Computed values

Calculations on Nb5Pt in #12 with DFT-HSE06 yield a ΔEf of -0.3 eV atom⁻¹.